First-principles data

According to DFT-r2SCAN, an O atom (bonded to 3 Ga at 1.85 to 1.92 Å) (the higher in coupling of 2 such) in amorphous Ga2O3 (defect-free, quenched sample 4) (remark: such values missed their lab check; a learned potential made the glass) has a ¹⁷O C_Q of 6.39 MHz and an asymmetry parameter η of the electric field gradient tensor of 0.47.
At the ωB97M-V//ωB97X-D3(BJ) level, the addition reaction MoO<sub>2</sub>Br<sub>2</sub> + HI → MoO(OH)Br<sub>2</sub>I in the gas phase shows a κ<sub>Eck</sub> at 100 °C for the highest-lying TS of 2.3, a κ<sub>Eck</sub> at 200 °C for the highest-lying TS of 1.7, a κ<sub>Eck</sub> at 300 °C for the highest-lying TS of 1.4 and a κ<sub>Eck</sub> at 400 °C for the highest-lying TS of 1.3.
According to ωB97M-V//ωB97X-D3(BJ), an intermediate of the gas-phase reaction Si(OCH3)3(CH2CH2CH3) + cyclo[OSiH2OSiH2OSiH2] → Si(OCH3)2(CH2CH2CH3)(OSiH2OSiH2OSiH2OCH3) (singlet, with both the old and the new bonds; second reactant: a molecular model of a siloxane ring of three Si; surface modeled: silica) (remark: not checked against measurements) has a ΔH_298 with respect to the isolated reactants of 29.0 kJ/mol.
At the r²SCAN ΔSCF on HSE06 geometries level, a Ga atom (bonded to 4 O at 1.78 to 1.88 Å; 2.3 Å into the amorphous InGaZnO4 from the interface) in a stack of a-SiO<sub>2</sub>/a-InGaZnO<sub>4</sub> stack (model 2) (remark: atoms' shifts narrowly missed their lab check; one small model of the interface) shows a Ga 2p core-level shift with respect to the mean binding energy in the a-InGaZnO<sub>4</sub> interior of -0.08 eV.
According to r²SCAN+rVV10, wurtzite-structure AlN containing 8.33 at.% magnesium and 8.33 at.% silicon relative to total cations ((0001) film at +1% biaxial strain, one quasi-random Al40Mg4Si4N48 cell) has a mass per unit volume of 3.208 g/cm^3, an effective IR-active phonon frequency for E ⊥ c of 647 cm^-1 and an effective frequency of polar phonons polarized along c of 601 cm^-1.
At the RPBE//r²SCAN+rVV10 level, the etch step *CuF + *F → CuF2(g) (the Cu is an adatom, and takes F from the terrace) on Cu(111) with its terrace covered by 4.6 F per nm² (0.88 nm² cell) (remark: not checked against measurements; the open-shell product is less sure) shows an E<sub>rxn</sub> to the isolated products of 1.25 eV and an E<sub>des</sub> of the gaseous product of 1.82 eV.
According to DFT-HSE06, a C<sub>O</sub> center in ordered Hf<sub>0.5</sub>Zr<sub>0.5</sub>O<sub>2</sub> (Pc) (an ordered alloy, in its lowest form at each charge) (remark: the supercell may bias an open shell's anisotropy; not checked against measurements) has a CTL (+3/+2) referenced to the valence band edge, cell volume changed hydrostatically by -1.5% of 2.895 eV, a CTL (+3/+2) referenced to the valence band edge, cell volume changed hydrostatically by +1.5% of 2.992 eV, a defect level E(+3/+2) − E<sub>v</sub>, (001) biaxial strain of -2% of 2.737 eV, an ε(+3/+2) − E<sub>VBM</sub> under [100] uniaxial stress at -1% strain of 2.896 eV and an ε(+3/+2) − E<sub>VBM</sub> under [100] uniaxial stress at +1% strain of 2.980 eV.
At the ωB97M-V//r²SCAN+rVV10 level, the ligand transfer F* + SiHCl(CH3)2 → H* + SiFCl(CH3)2, which hands H to a top Hf atom (originally bonded to 5 F and 1 O) on amorphous HfO<sub>2</sub> (6.7 F nm⁻²) (1.19 nm² cell) (remark: r2SCAN+rVV10 missed its lab check on barriers; a higher saddle may lie on the way; one patch of a glass that a learned potential made; the barrier may be largely the molecule's release from another site; the surface is metastable, as it has a lower form) shows an intrinsic activation energy (relative to the adsorbed reactant) of 1.50 eV, an energy of the TS referenced to the separated reactants of 0.42 eV, an activation energy of the reverse reaction, measured from the adsorbed products of 0.23 eV and an effective barrier including desorption, defined as the largest rise from any state to a later state of 1.76 eV.
According to DFT-r2SCAN, an O atom (bonded to 2 In and 1 Ga; 2.99 Å from the defect) at an O vacancy (charge +2; the missing O was bonded to 1 In and 2 Ga; nearest metals Ga at 1.7 Å, Ga at 1.8 Å, In at 2.1 Å, Ga at 3.0 Å and Ga at 3.2 Å) in amorphous In-Ga oxide (In:Ga = 1:1) (remark: not checked against measurements; a learned potential made the glass; without the cell's charged background, about 0.2 eV higher per unit of positive charge; with the core hole its sign may differ) has an O 1s binding energy shift in the initial-state approximation, relative to the O mean in the pristine film of -0.43 eV and an initial-state ΔBE(O 1s) vs. the same atom without the defect of 0.01 eV.
At the rev-vdW-DF2 level, BH<sub>2</sub>OC(CF<sub>3</sub>)(CHC(CF<sub>3</sub>)(O))* → BHOC(CF<sub>3</sub>)(CHC(CF<sub>3</sub>)(O))* + H* on Ru(0001) (remark: DFT didn't follow the whole path) shows a B–H distance in the transition state, breaking bond of 1.47 Å, a magnitude of the imaginary frequency at the transition state in the rigid-slab approximation of 33 cm^-1, a q<sub>ads</sub>(TS), net Bader charge of -1.16 e and an E<sub>ZPE</sub>(TS) − E<sub>ZPE</sub>(IS) of -0.03 eV.
According to rev-vdW-DF2, atomic O on the Si-terminated C54-TiSi2(111) surface (axes a < b < c, 1.5 O atoms/nm², most stable site) (remark: the clean surface is partly reconstructed) has a ν<sub>min</sub>(O) (lowest of 3 modes, fixed host) of 164 cm^-1, an O local vibrational mode (LVM) frequency, middle of three, host frozen of 442 cm^-1 and a highest of the three O normal-mode frequencies in a rigid host of 667 cm^-1.
According to transition-state theory on ωB97M-V//PBE0-D3(BJ), the gas-phase reaction Ru(MeCp)(dmpd) + H2 → Ru(dmpd)H + MeCpH (dmpd: 2,4-dimethylpentadienyl) (remark: not checked against measurements; the saddle lies below the separated products; oxidative addition wasn't searched) has a log10(k<sub>obs</sub>/s⁻¹) under pseudo-first-order conditions, 100 Pa co-reactant, 200 °C of -21.9, a log10(k<sub>obs</sub>/s⁻¹) under pseudo-first-order conditions, 100 Pa co-reactant, 300 °C of -16.3 and a log10(k<sub>obs</sub>/s⁻¹) under pseudo-first-order conditions, 100 Pa co-reactant, 400 °C of -12.3.
According to DFT-r2SCAN, a Ca<sub>Ge</sub> center in ordered Ge<sub>0.25</sub>Si<sub>0.75</sub> (P-4m2) (an ordered alloy) (remark: this charge state isn't settled) has a local magnetic moment on the Ca atom in charge state +1, within its PAW sphere of 0.03 Bohr magnetons and a local magnetic moment on the Ca atom in charge state -1, within its PAW sphere of 0.04 Bohr magnetons.
At the r²SCAN+rVV10 level, the reaction Si-O + H2 → Si-H + H-O of one molecule with one Si-O bond in B/P co-doped amorphous silica (3 B and 2 P per 14 Si, Si<sub>28</sub>B<sub>6</sub>P<sub>4</sub>O<sub>75</sub> supercell) (at one 1.6 Å bond picked for a low transition state, with the attacked Si bonded to 4 O, and the leaving O to 2 Si at an angle of 149° to the bond, in the product) (remark: the glass is a bond-switching model) shows a Bader charge on the attacked Si atom of 3.10 e, a partial charge (Bader) on the leaving O of -1.52 e, a Bader charge of the molecule-derived attacking H of -0.63 e and an AIM charge on the hydrogen atom being transferred of 0.71 e.
According to rev-vdW-DF2, the reaction (Cp)* → cyclo[CCHCHCHCH]* + H* on Al/Sc-terminated Al3Sc(111) has a C–H distance in the transition state, breaking bond of 1.67 Å, a magnitude of the imaginary frequency at the transition state in the rigid-slab approximation of 1390 cm^-1, a q<sub>ads</sub>(TS), net Bader charge of -1.54 e and an E<sub>ZPE</sub>(TS) − E<sub>ZPE</sub>(IS) of -0.21 eV.
At the RPBE on r²SCAN+rVV10 geometries level, Re single atom on pristine 1T-phase HfS<sub>2</sub> monolayer, free-standing (remark: not checked against measurements) shows an energy barrier for passing through the monolayer from the landing site of 1.65 eV.
According to r²SCAN+rVV10, octylphosphonic acid adsorbed on bare Mo(110) (1.54 nm² cell) (remark: crowded by its periodic images) has a change in the cell's dipole moment on adsorption (positive if its positive end points outward) of 0.86 e Å, an adsorbate-induced work function shift of -1.03 eV, a ΔE<sub>ZPE</sub> of adsorption of -0.08 eV and a ΔS<sub>ads</sub>^harm at 250 °C, 1 bar of -242 J/(mol K).
According to harmonic transition-state theory on optB88-vdW//rev-vdW-DF2, C<sub>2</sub>H<sub>6</sub>(ads) → C<sub>2</sub>H<sub>5</sub>(ads) + H(ads) on Si-terminated NiSi<sub>2</sub>(111) (remark: the same calculation in rev-vdW-DF2 missed its lab check on barriers) has a base-10 logarithm of the forward reaction rate constant in s⁻¹ at 200 °C of -4.6, a base-10 logarithm of the forward reaction rate constant in s⁻¹ at 300 °C of -1.8, a base-10 logarithm of the forward reaction rate constant in s⁻¹ at 400 °C of 0.1, a log10 of the backward rate constant in site⁻¹ s⁻¹ at 300 °C and unit coverages of -4.3 and a base-10 logarithm of the reactive sticking coefficient at 300 °C of -13.6.
At the DFT-PBEsol level, the band of the bend of OH bonded to Si (mixed with the motion of the slab's own bonds; Si-O stretch of OH bonded to Si; one mode per cell) at the reacting site after the step O-H* + SiH2I2 → O-SiH2I* + HI on amorphous SiO<sub>2</sub> with a surface OH density of 4.1 nm⁻² (1.5 nm² cell) (remark: such values missed their lab check in r2SCAN+rVV10; one small patch, and a learned potential made the glass; the product may have lower forms) shows a harm. freq. of 944 cm^-1.
At the ωB97M-V//r²SCAN+rVV10 level, the ligand transfer F* + TiCl4 → Cl* + TiFCl3, which hands Cl to a top Zn atom (originally bonded to 4 F and 1 O) on fluorinated (10-10) facet of wurtzite-phase ZnO carrying 11.9 F per square nanometre (1.34 nm² cell) (remark: r2SCAN+rVV10 missed its lab check on barriers; a higher saddle may lie on the way; a ligand has nearly transferred in the adsorbed state; a lower path may exist; includes a rearrangement after desorption; the barrier may be largely the molecule's release from another site; the saddle covers only part of the step; the surface is metastable, as it has a lower form) shows an effective barrier including desorption, defined as the largest rise from any state to a later state of 0.90 eV.
According to one-shot HSE06 on r²SCAN+rVV10 orbitals and geometries, a free-standing (100) film of 6 cation layers cut from α-PbO2-type (Pbcn) SnO2 (indexed on a 4.7 × 5.7 × 5.2 Å cell, bare) (remark: this method missed its lab check; the k-mesh can miss a band edge) has an ionization energy from the bulk VBM averaged over both surfaces of 9.78 eV.
According to PBEsol on HSE06 geometries, Al<sub>Si</sub>-O<sub>i</sub> in Si (charge 0, spin 1/2, about Cs symmetry, nucleus: Si with 4 Si at 2.31 to 2.36 Å, 2.31 Å from the atom with the most spin) (remark: this charge is never the stable one; probably depends on the cell's size; sensitive to the k-mesh) has a spin density integrated over the atom's Voronoi cell of 0.025 electrons.
According to LAK on r²SCAN geometries, a metal with a share of the trapped electrons at an O vacancy holding one H (charge -1; with two electrons trapped on metals) in a-GaZnO (Ga:Zn = 2:1) (remark: such values missed their lab check; a learned potential made the glass; some sites include a lasting rearrangement of the glass; most sites are probably less stable than at charge +1) has a ⁷¹Ga QCC magnitude (C_Q), avg. of 11 sites where the metal is Ga of 24.1 MHz, a smallest magnitude of the ⁷¹Ga quadrupole coupling constant C_Q over 11 sites where the metal is Ga of 13.1 MHz, a greatest absolute value of e²qQ/h (C_Q) for ⁷¹Ga among 11 such sites occupied by gallium of 33.9 MHz and a 1σ dispersion of the absolute quadrupole coupling constant C_Q of gallium-71 over 11 sites occupied by gallium of 6.6 MHz.
At the transition-state theory on r²SCAN+rVV10 level, one H2O molecule in porous carbon-doped oxide (SiCOH) with a methyl-to-silicon ratio of 2:3 (Si<sub>27</sub>C<sub>18</sub>O<sub>45</sub>H<sub>54</sub> supercell) (at one cell's bottleneck, centred 1.65 Å from the nearest atom of the undisturbed glass, closest contact H to H 2.36 Å) (remark: this method missed its lab check on average over such films; the glass is a bond-switching model; a lower path may be missing; uncertain by an order of magnitude or more; a real film may be far more permeable) shows a decadic logarithm of the gas permeability coefficient in mol·m⁻¹·s⁻¹·Pa⁻¹ for that cell at infinite dilution and 200 °C of -12.3 and a decadic logarithm of the gas permeability coefficient in mol·m⁻¹·s⁻¹·Pa⁻¹ for that cell at infinite dilution and 400 °C of -12.7.